DFT results

## zinc blende aluminum antimonide, +3% biaxial strain in the (111) plane, other dimensions held
HSE06@PBE results
calculated electronic band gap: 1.34 eV
experiment: unstrained AlSb (F-43m): band gap = 1.6 eV (300 K)